Computed values

Ga2AsSb (space group P3m1), (11-20) surface, 8.4 Å film
functional: r2SCAN+D3(BJ)-ATM
γ_surf: 0.6 J/m²

RuCoSi₂ (001) surface (space group No. 4), 13.7 Å thick film
functional: PBE
remark: doubtful: it includes the strain energy of another functional's geometry
γ_surf: 1.8 J/m²

InGaAsSb (space group Pmm2), (100) surface, 10.9 Å film
functional: PBE
γ_surf: 0.4 J/m²

NiAl2 (space group Immm), (001) surface, 12.0 Å film
functional: r2SCAN
remark: doubtful: it includes the strain energy of another functional's geometry
γ_surf: 1.8 J/m²

Pt2Al3 (space group P-3m1), (10-10) surface, 10.9 Å film
functional: rSCAN
remark: doubtful: it includes the strain energy of another functional's geometry
γ_surf: 2.0 J/m²

Mn₂CoO₃ (001) surface (space group No. 71), 17.8 Å thick film
functional: PBEsol
γ_surf: 1.4 J/m²

tetragonal lanthanum dicarbide (001) surface (space group No. 139), 16.3 Å thick film
functional: PET-OMAD-S (machine-learned potential)
γ_surf: 0.8 J/m²

AuCuSn₂ (112̄0) surface (space group No. 164), 6.3 Å thick film
functional: PBEsol
γ_surf: 0.9 J/m²

β-LiPb (110) surface (space group No. 221), 7.4 Å thick film
functional: PBEsol
γ_surf: 0.5 J/m²

Co₂Cu (001) surface (space group No. 10), 18.5 Å thick film
functional: EAM (force field)
γ_surf: 1.7 J/m²

ZrTiO4 (space group Pc), (010) surface, 15.0 Å film
functional: PBE
γ_surf: 1.2 J/m²

NbRu2Al (space group P4/mmm), (110) surface, 6.6 Å film
functional: PBE
γ_surf: 2.3 J/m²